First-principles data

Sn2HfGeO8 (Imm2) | LAK | hole effective mass (harmonic mean over directions) 1.586 m₀
Na4Ag2PSb (Amm2) | GGA-PBEsol | ΔE_f -0.33 eV atom⁻¹